DFT results

triclinic PdV<sub>3</sub>S<sub>6</sub> [P-1, no. 2] by DFT-r2SCAN → energy of formation -0.96 eV/atom
La5AgSn2 [I4/mmm] by DFT-r2SCAN → energy of formation -0.51 eV/atom
LiOsCl6 [C2/m] by r²SCAN+rVV10 → energy of formation -1.03 eV/atom
YScRuO6 [P-31c] by DFT-r2SCAN → energy of formation -2.52 eV/atom
monoclinic K<sub>2</sub>U<sub>2</sub>PuSe<sub>6</sub> [C2/m, no. 12] by r²SCAN+rVV10 → energy of formation -1.68 eV/atom
monoclinic CaPu<sub>2</sub>B<sub>10</sub>O<sub>19</sub> [C2, no. 5] by DFT-r2SCAN → energy of formation -2.85 eV/atom
tetragonal PdTl<sub>2</sub> [I4/mcm, no. 140] by DFT-r2SCAN → energy of formation -0.17 eV/atom
monoclinic NiAuTe<sub>4</sub> [P2/m, no. 10] by r²SCAN+rVV10 → energy of formation -0.13 eV/atom
orthorhombic C<sub>13</sub>H<sub>16</sub>N<sub>4</sub>O<sub>2</sub> [P2<sub>1</sub>2<sub>1</sub>2, no. 18] by r²SCAN+rVV10 → energy of formation -0.19 eV/atom
hexagonal GaTi<sub>4</sub>N<sub>2</sub>S [P-6m2, no. 187] by DFT-r2SCAN → energy of formation -1.52 eV/atom
tetragonal Ba<sub>2</sub>Au<sub>4</sub>Ga<sub>3</sub>Ge [P-4m2, no. 115] by DFT-r2SCAN → energy of formation -0.60 eV/atom
monoclinic HgSbI [C2/m, no. 12] by r²SCAN+rVV10 → energy of formation -0.19 eV/atom